Pmmn Cu3Al(001) on P4/mmm FeNi(101) by r2SCAN+rVV10 => work of separation 3.87 J/m^2, shortest film–substrate distance 2.40 Å, work function difference (film minus the substrate) -0.370 eV
LiOH(001) (P4/nmm)/SnO(001) (P4/nmm) by r2SCAN+rVV10 => work of separation 0.177 J/m^2, shortest film–substrate distance 2.71 Å, interfacial dipole shift -0.205 eV